First-principles data

formula, space group, system, functional, remark, result
diamond-cubic germanium, -, "Sn_Ge-Hᵢ complex, total magnetic moment 1 μB for q = 0 and 0 μB for q = -1", DD-r²SCAN + one-dimensional multiphonon theory with HSE06 coupling, "one charge is never the lowest (negative U); from an extrapolated curve; near or past the s-wave limit, so it only shows fast capture; such values missed their lab check badly, and real capture can be far faster", direct multiphonon capture cross-section at 300 K (hole capture at charge -1) 3.8e-14 cm²
non-crystalline In-Ga oxide of metal composition In:Ga = 1:5, -, "Ga atom (neighbours O at 1.87, 1.87 and 1.89 Å; nearest metal Ga at 3.19 Å; 1.9 Å from the defect) with the most spin in its sphere at an O vacancy (charge +1; the missing O was bonded to 1 In and 3 Ga; nearest metals Ga at 1.9 Å, Ga at 2.2 Å, Ga at 2.3 Å, In at 2.5 Å and Ga at 3.4 Å)", HSE06 on r²SCAN geometries, not checked against measurements; a learned potential made the glass; this method's Ga and In couplings were 30 to 70% too small in two measured radicals; the isotropic part lacks core polarization; this form is never the stable one in HSE06, isotropic ⁶⁹Ga hyperfine coupling 2213 MHz; principal ⁶⁹Ga hyperfine value (smallest in size) 2156 MHz; principal ⁶⁹Ga hyperfine value (middle in size) 2158 MHz; principal ⁶⁹Ga hyperfine value (largest in size) 2325 MHz
non-crystalline In-Zn oxide of metal composition In:Zn = 2:1, -, "O atom (neighbours In at 2.10 Å (which has 4 O), In at 2.20 Å (6 O), In at 2.21 Å (5 O), In at 2.29 Å (6 O); 3.2 Å from the defect) at an O vacancy (charge +1; the missing O was bonded to 3 In; nearest metals In at 1.9 Å, In at 2.1 Å, In at 2.2 Å, Zn at 3.5 Å and Zn at 3.6 Å)", HSE06 on r²SCAN geometries, not checked against measurements; a learned potential made the glass; the structure isn't a minimum in HSE06; it may ionize in a larger cell; this form is never the stable one in HSE06, isotropic ¹⁷O hyperfine coupling -52.1 MHz; principal ¹⁷O hyperfine value (smallest in size) -42.3 MHz; principal ¹⁷O hyperfine value (middle in size) -42.8 MHz; principal ¹⁷O hyperfine value (largest in size) -71.1 MHz
alpha-aluminium oxide, -, "Ge_Al-Hᵢ complex, charge -1, spin 1/2, about C3 symmetry, nucleus: Ge with 1 H at 1.48 Å and 3 O at 1.95 Å, part of the defect and with the most spin", DD-PBE0 on HSE06 geometries, the isotropic part lacks core polarization, isotropic ⁷³Ge hyperfine coupling a -1211 MHz; axial ⁷³Ge hyperfine coupling b (A∥ = a + 2b) -16.9 MHz
MgO(100) (clean surface), -, "surface Mg atom (bonded to 5 O, and to O of the adsorbate; 0.1 Å above the adsorbate-free surface's top heavy atom; one of 2 alike) beside reacted acetylacetone (enol) (split into C5H7O2 (on Mg) and H (on O)), areal coverage of 0.71 per square nanometer", r²SCAN ΔSCF on r²SCAN+rVV10 geometries, "its calibration, in a metal, may not carry over; other products may be lower", "core-level Mg 2p3/2 binding energy (from the vacuum level of the adsorbate-free surface, calibrated to one measured line) 53.67 eV"
OH-terminated amorphous Ta₂O₅ (4.7 OH nm⁻²), -, "reaction O-H* + Hf(MeCp)2Me(OMe) → O-Hf(MeCp)2Me* + MeOH (Hf(MeCp)2Me(OMe) = methoxo(methyl)bis(methylcyclopentadienyl)hafnium), surface cell area 1.27 nm²", r²SCAN+rVV10, one patch of a glass that a learned potential made; the slab has a lower form, H-O distance at the transition state (a bond that the reaction forms) 1.05 Å; Hf-O distance at the transition state (a bond that the reaction forms) 2.91 Å; O-H distance at the transition state (a bond that the reaction breaks) 1.39 Å; lower bound on the transition state's imaginary frequency 56 cm-1
gaseous Si(OH)(OSiH3)2(OCH2CH3), -, -, ωB97X-D3(BJ), -, dipole moment 1.54 D
gaseous Pt(PF3)3, -, name: tris(trifluorophosphine)platinum, PBE0-D3(BJ)//ωB97X-D3(BJ), not checked against measurements, vertical ionization energy 9.56 eV; adiabatic ionization energy 8.33 eV; vertical electron affinity 1.32 eV; adiabatic electron affinity 1.75 eV; anion vertical detachment energy 2.11 eV
baddeleyite-type hafnium dioxide, -, "F_O-v_Hf complex, charge -3, on the O site with 3 Hf at 2.04 to 2.14 Å, atom: Hf with 6 O at 2.05 to 2.23 Å and 1 F at 2.16 Å, 2.2 Å from the defect", r2SCAN, -, Bader charge of Hf (ground state) 2.65 e; change in the Bader charge of Hf (from the perfect crystal) 0.00 e
a-InGaZnO (In:Ga:Zn = 1:1:4), -, "O atom (bonded to 2 In and 2 Zn; 2.70 Å from the defect) at interstitial H (charge -1; as H on metal; nearest metals Zn at 1.7 Å, In at 1.8 Å, Zn at 2.6 Å, Ga at 3.2 Å and Zn at 3.2 Å)", r2SCAN, such values missed their lab check; a learned potential made the glass; usually not the lowest form at this charge, quadrupole coupling C_Q of ¹⁷O -2.79 MHz; field-gradient asymmetry η 0.07
a-Si₃N₄ with 4.3 NH₂/nm² and 4.3 NH/nm², -, "reaction N-H* + Mo(NtBu)2(NMe2)2 → N-Mo(NtBu)2(NMe2)* + HNMe2 (Mo(NtBu)2(NMe2)2 = bis(tert-butylimido)bis(dimethylamido)molybdenum) at a full inhibitor layer of acetylacetone (enol) (bound by Hacac + NH2* → C5H7O2* + NH3; 3.4 per nm²), lateral cell area 1.16 nm², under 10 Pa of gas", transition-state theory on optB88-vdW//r²SCAN+rVV10, "not checked against measurements; crowded by its periodic images; from a constrained structure, not a true saddle; its edge-sharing tetrahedra may be unusually reactive; one patch of a glass that a learned potential made; the final products' energy is unknown; the slab has a lower form; with estimated vibrations", "log10 of the net rate per site in s⁻¹, ignoring competing reactions (150 °C) -81.4; log10 of the net rate per site in s⁻¹, ignoring competing reactions (250 °C) -66.8; log10 of the net rate per site in s⁻¹, ignoring competing reactions (350 °C) -56.9"
bare Ru(0001) slab, -, "reaction HfCp(NMe2)3 → C11H22HfN3* + H* (by C-H scission; HfCp(NMe2)3 = (cyclopentadienyl)tris(dimethylamido)hafnium) at a full inhibitor layer of acetic acid (bound by AcOH → C2H3O2* + ½ H2; 7.6 per nm²), less one molecule per cell,, surface cell area 1.57 nm²", r²SCAN+rVV10, -, reacting C-H distance at the transition state 2.01 Å; reacting H-Ru distance at the transition state 1.70 Å; reacting C-Ru distance at the transition state 3.65 Å
bare Pt(111) slab, -, "reaction RuCpEt(CO)2 → Ru(C5H5)(CO)2* + Et* (RuCpEt(CO)2 = dicarbonyl(cyclopentadienyl)(ethyl)ruthenium), surface cell area 1.07 nm²", r²SCAN+rVV10, this method missed its lab check on barriers; a lower path may exist; its electronic state is in doubt, activation barrier (from the adsorbed state) 0.90 eV; transition-state energy (relative to the separated reactants) -1.79 eV
zinc blende indium(III) phosphide, #216, "point defect F_P, charge state 0, off-center F resembling a vacancy-interstitial pair, defect density 1e20 cm⁻³", PBEsol (partly with r²SCAN force constants) + T-matrix and Boltzmann transport, "the same calculation in r2SCAN missed its lab check; rough, as an atom is too loosely held to be harmonic", lattice thermal conductivity at 200 K 16.4 W/(m K); lattice thermal conductivity at 400 K 10.1 W/(m K); lattice thermal conductivity at 600 K 7.44 W/(m K)
cluster of 5 Cu atoms on Mo(110) precovered with 0.5 ML of O at threefold sites in a (2×1) pattern, -, energetically preferred 3D or upright adsorption geometry, r²SCAN+rVV10, -, shortest Cu-Cu distance within the cluster 2.30 Å; shortest distance to a surface O atom 1.94 Å; net Bader charge on the cluster 0.39 e; net Hirshfeld spin moment on the cluster 0.0 μB; adhesion energy against the free cluster frozen in this shape (positive if bound) 7.45 eV
OH-terminated amorphous SiO₂ (4.1 OH nm⁻²), -, "tetrakis(dimethylamido)hafnium adsorbed on a full inhibitor layer of acetic acid (bound by AcOH + OH* → C2H3O2* + H2O; 3.4 per nm²), surface cell area 1.45 nm²", HSE06-D3(BJ)//r²SCAN+rVV10, not checked against measurements; one patch of a glass that a learned potential made; the slab has a lower form, molecular adsorption energy (negative if bound) -0.97 eV
diamond cubic Si, Fd-3m, "Mg on Si's site, charge -2, Td symmetry, atom: the defect's Mg, with 4 Si as neighbours", RPBE at r²SCAN's lattice, -, "single-atom (Einstein) wavenumber (stiffest axis, with all other atoms held, 64-site cell, one k-point) 323 cm-1"
amorphous Co20Si80, -, melt-quenched, PBEsol, not fully relaxed; a learned potential made the glass, shortest distance from Co to the nearest Co 2.46 Å; shortest distance from Co to the nearest Si 2.17 Å; shortest distance from Si to the nearest Si 2.27 Å
cubic Zr₃Al, #221, point defect Zrᵢ, RPBE + dilute-defect thermodynamics, not checked against measurements; a host atom left its site as it relaxed, effective formation energy at low temperature (stoichiometric crystal) 4.04 eV
gaseous InBr3(SMe2), -, name: tribromo(dimethyl sulfide)indium, B2GP-PLYP-D3(BJ)//ωB97X-D3(BJ), not checked against measurements, vertical ionization energy 10.08 eV; vertical electron affinity 0.42 eV; adiabatic electron affinity 1.61 eV; anion vertical detachment energy 2.65 eV
aqueous Ge-Si scission with HCl as the etching species (Ge(SiH₃)(OH)₂-SiH₃ cluster for SiGe), -, "3 additional explicit water molecules, 1 M preassociated etchant, direct pathway without adduct formation", ωB97M-V/SMD//B3LYP-D4, this method missed its lab check; the change with temperature is unreliable; ωB97M-V's barriers for Ge and SiGe are far above those from measured etch rates, "Gibbs energy barrier at 80 °C (largest rise from the reactants or any minimum reached first, even off the path) 153.4 kJ/mol; log10 of the Eyring rate per bond in s⁻¹ (80 °C, 1 mol/L of preassociated etchant) -9.8"
"gas-phase electron–RuH₂ collision process yielding the RuH⁺ fragment ion, a neutral H atom and 2 free electrons", -, -, B2GP-PLYP-D3(BJ)//ωB97X-D3(BJ), not checked against measurements; a ground state's spin is unsure, thermochemical threshold energy at 0 K 10.72 eV
a-ZrO₂/a-SiO₂ heterojunction, -, interface number 2, r2SCAN, one small model of the interface; the same calculation in HSE06 missed its lab check, valence band offset (VBM of amorphous ZrO2 less that of amorphous SiO2) 0.37 eV; conduction band offset (CBM of amorphous SiO2 less that of amorphous ZrO2) 2.00 eV
free-standing (101) slab of tetragonal (P42/nmc) ZrO₂ with 5 cation layers, -, "indexed with a = 3.6 Å, b = 3.6 Å, c = 5.2 Å, 1 × (O → 2 F) per 45 Å² surface cell on each side", r²SCAN+rVV10, not checked against measurements, "mean cation Bader charge in cation layer 1 (counted from the surface, mean of both faces) 2.69 e; mean cation Bader charge in cation layer 2 (counted from the surface, mean of both faces) 2.69 e; mean cation Bader charge in cation layer 3 (counted from the surface, mean of both faces) 2.69 e"
gaseous CF3CHCHC(CF3)O, -, 10 Pa in a N₂ background of 100 Pa, unimolecular rate theory on ωB97M(2)//PBE0-D3(BJ), the same calculation in ωB97M-V missed its lab check on main-group rates; faster routes may be missing, log10 of an upper bound on the total one-step unimolecular decomposition rate in s⁻¹ (100 °C) -26.4; log10 of an upper bound on the total one-step unimolecular decomposition rate in s⁻¹ (200 °C) -16.5; log10 of an upper bound on the total one-step unimolecular decomposition rate in s⁻¹ (300 °C) -10.0; log10 of an upper bound on the total one-step unimolecular decomposition rate in s⁻¹ (400 °C) -5.5; temperature at which an upper bound on the total one-step unimolecular decomposition rate reaches 0.01 s⁻¹ 505 °C
splitting of SiFCH₃* into co-products CH₃* and SiF* on the (111) face of iridium, -, -, RPBE//rev-vdW-DF2, not checked against measurements, reaction energy (each species adsorbed separately) 0.00 eV
MoS₂ monolayer with Cl on 2.9 S sites per nm², -, 1.40 nm² supercell, HSE06//r²SCAN+rVV10, -, shift of the vacuum level from the unmodified surface (against the potential deep in the slab) -0.12 eV
[Ti(C₆H₅O₇)(OH)(H₂O)₂] dissolved in water, -, "distorted octahedral, singlet, ligand bound by 1 alcohol O and 2 carboxyl O, protonated at carboxyl O; ligand, in any protonation state: citrate", ωB97M-V/SMD//B3LYP-D4 with no outer waters, -, Wiberg bond order from Ti to the ligand's alcohol O 0.98; lowest Wiberg bond order from Ti to the ligand's carboxyl O 0.44; highest Wiberg bond order from Ti to the ligand's carboxyl O 0.62; Wiberg bond order from Ti to hydroxide 1.10; lowest Wiberg bond order from Ti to water 0.30; highest Wiberg bond order from Ti to water 0.33
elementary step BC* → C* + B* over the silicon-terminated (101̄2) facet of TaSi₂, -, -, optB88-vdW//rev-vdW-DF2, the same calculation in rev-vdW-DF2 missed its lab check, activation barrier from the adsorbed reactant 1.56 eV
amorphous In-Ga oxide (In:Ga = 3:1), -, "H atom (of a hydroxyl; nearest O at 0.983 and 1.77 Å; its O has In at 2.10 Å (which has 4 O), In at 2.21 Å (6 O)) at interstitial H (charge -1; as a hydroxyl; nearest metals In at 2.6 Å, In at 2.8 Å, In at 2.8 Å, In at 2.9 Å and Ga at 3.0 Å)", LAK on r²SCAN geometries, "such values missed their lab check, which had only other elements; a learned potential made the glass; the structure isn't a minimum in HSE06; it may ionize in a larger cell; metals trap two of the electrons, and in HSE06 such forms are almost never as stable as charge +1; includes a lasting rearrangement of the glass", quadrupole coupling C_Q of ²H 0.235 MHz; field-gradient asymmetry η 0.06
amorphous In-Ga-Zn oxide (In:Ga:Zn = 4:2:3), -, "O atom (bonded to 2 In and 2 Zn; 3.21 Å from the defect) at an O vacancy (charge 0; the missing O was bonded to 2 In, 1 Ga and 1 Zn; nearest metals In at 1.7 Å, Zn at 1.9 Å, In at 2.5 Å, Ga at 2.6 Å and Zn at 3.5 Å)", r2SCAN, such values missed their lab check; a learned potential made the glass; it may ionize in a larger cell, quadrupole coupling C_Q of ¹⁷O -3.14 MHz; field-gradient asymmetry η 0.81
wurtzite aluminium nitride, #186, "B_Al-v_N complex, ground-state structure at each charge state q", DD-r²SCAN, not checked against measurements, "lowest principal value of the elastic dipole (positive if it expands the crystal) (charge -1, Fermi level at the valence band top) -16.6 eV; middle principal value of the elastic dipole (positive if it expands the crystal) (charge -1, Fermi level at the valence band top) -0.3 eV; highest principal value of the elastic dipole (positive if it expands the crystal) (charge -1, Fermi level at the valence band top) 7.2 eV"